## IGZO (InGaZnO4) in P2/m, Ga-site Pt (PtGa), no cation disorder, net spin moment per supercell 1 μB in charge state +2 and 0 μB in charge state +1
DD-r²SCAN results
remark: such values missed their lab check
E(q = +2, R_eq of q = +1) − E(q = +2, R_eq of q = +2): 0.94 eV
HR factor, q = +2, starting at the q = +1 geometry: 30
effective phonon energy ħΩ in charge state +2, along the +2/+1 configuration coordinate: 26 meV
E(q = +1, R_eq of q = +2) − E(q = +1, R_eq of q = +1): 1.07 eV
HR factor, q = +1, starting at the q = +2 geometry: 33
effective phonon energy ħΩ in charge state +1, along the +2/+1 configuration coordinate: 28 meV

## α-quartz SiO2 in P3221, interstitial Ag, net spin 0 μB at charge +1 and 1 μB at charge 0
HSE06 results
remark: one charge is never the lowest (negative U); such values missed their lab check
E(q = +1, R_eq of q = 0) − E(q = +1, R_eq of q = +1): 2.35 eV

## β-Si3N4 in P63/m, vacancy of N next to a vacancy of Si, on the N site with 3 Si neighbours at a mean 1.73 Å, net spin 1 μB at charge -2 and 0 μB at charge -3
HISS results
remark: one charge is never the lowest (negative U); such values missed their lab check
E(q = -2, R_eq of q = -3) − E(q = -2, R_eq of q = -2): 0.94 eV
HR factor, q = -2, starting at the q = -3 geometry: 14
effective phonon energy ħΩ in charge state -2, along the -2/-3 configuration coordinate: 61 meV
E(q = -3, R_eq of q = -2) − E(q = -3, R_eq of q = -3): 1.02 eV
HR factor, q = -3, starting at the q = -2 geometry: 14
effective phonon energy ħΩ in charge state -3, along the -2/-3 configuration coordinate: 64 meV

## diamond cubic silicon, C–Zn defect pair (CSi–ZnSi), total magnetic moment 2 μB for q = 0 and 1 μB for q = -1
r2SCAN results
remark: the spin is unsure; depends on the cell's size; such values missed their lab check
E(q = 0, R_eq of q = -1) − E(q = 0, R_eq of q = 0): 0.06 eV
HR factor, q = 0, starting at the q = -1 geometry: 3.0
effective phonon energy ħΩ in charge state 0, along the 0/-1 configuration coordinate: 21 meV
effective phonon energy ħΩ in charge state -1, along the 0/-1 configuration coordinate: 24 meV
full width at half maximum of the emission band at 0 K for hole capture at charge -1: 0.07 eV

## m-hafnium oxide, Hf-site Nb (NbHf), total magnetic moment 0 μB for q = +1 and 1 μB for q = 0
r2SCAN results
remark: such values missed their lab check
E(q = +1, R_eq of q = 0) − E(q = +1, R_eq of q = +1): 0.84 eV
HR factor, q = +1, starting at the q = 0 geometry: 14
effective phonon energy ħΩ in charge state +1, along the +1/0 configuration coordinate: 52 meV
E(q = 0, R_eq of q = +1) − E(q = 0, R_eq of q = 0): 0.84 eV
HR factor, q = 0, starting at the q = +1 geometry: 14
effective phonon energy ħΩ in charge state 0, along the +1/0 configuration coordinate: 50 meV

## hexagonal gallium nitride, F–vacancy defect pair (FN–VGa), total magnetic moment 1 μB for q = 0 and 0 μB for q = -1
r2SCAN results
remark: such values missed their lab check
E(q = 0, R_eq of q = -1) − E(q = 0, R_eq of q = 0): 0.34 eV
HR factor, q = 0, starting at the q = -1 geometry: 7.7
effective phonon energy ħΩ in charge state 0, along the 0/-1 configuration coordinate: 32 meV
E(q = -1, R_eq of q = 0) − E(q = -1, R_eq of q = -1): 0.50 eV
HR factor, q = -1, starting at the q = 0 geometry: 11
effective phonon energy ħΩ in charge state -1, along the 0/-1 configuration coordinate: 39 meV

## diamond-cubic germanium in Fd-3m, Ge self-interstitial (Ge_{i}), total magnetic moment 0 μB for q = +2 and 1 μB for q = +1
HSE06 results
remark: one charge is never the lowest (negative U); such values missed their lab check
E(q = +2, R_eq of q = +1) − E(q = +2, R_eq of q = +2): 1.07 eV

## 4H-silicon carbide, C–H defect pair (C_{Si}–H_{i}), hexagonal Si site, spin moment 0 μB in charge state +1 and 1 μB in charge state 0, metastable in charge state +1
HISS results
remark: such values missed their lab check
E(q = +1, R_eq of q = 0) − E(q = +1, R_eq of q = +1): 0.38 eV
HR factor, q = +1, starting at the q = 0 geometry: 4.3
effective phonon energy ħΩ in charge state +1, along the +1/0 configuration coordinate: 82 meV
E(q = 0, R_eq of q = +1) − E(q = 0, R_eq of q = 0): 0.37 eV
HR factor, q = 0, starting at the q = +1 geometry: 4.3
effective phonon energy ħΩ in charge state 0, along the +1/0 configuration coordinate: 80 meV

## monoclinic ZrO2 in P21/c, Mo on Zr's site, net spin 0 μB at charge +2 and 1 μB at charge +1
HISS results
remark: such values missed their lab check
E(q = +2, R_eq of q = +1) − E(q = +2, R_eq of q = +2): 1.00 eV
HR factor, q = +2, starting at the q = +1 geometry: 18
effective phonon energy ħΩ in charge state +2, along the +2/+1 configuration coordinate: 49 meV
E(q = +1, R_eq of q = +2) − E(q = +1, R_eq of q = +1): 1.08 eV
HR factor, q = +1, starting at the q = +2 geometry: 20
effective phonon energy ħΩ in charge state +1, along the +2/+1 configuration coordinate: 48 meV

## α-Al2O3 in R-3c, vacancy of Al, net spin 3 μB at charge +2 and 2 μB at charge +1
HSE06 results
remark: the same atoms are lower as another defect; such values missed their lab check
E(q = +2, R_eq of q = +1) − E(q = +2, R_eq of q = +2): 1.15 eV
HR factor, q = +2, starting at the q = +1 geometry: 17
effective phonon energy ħΩ in charge state +2, along the +2/+1 configuration coordinate: 57 meV
E(q = +1, R_eq of q = +2) − E(q = +1, R_eq of q = +1): 1.32 eV
HR factor, q = +1, starting at the q = +2 geometry: 18
effective phonon energy ħΩ in charge state +1, along the +2/+1 configuration coordinate: 64 meV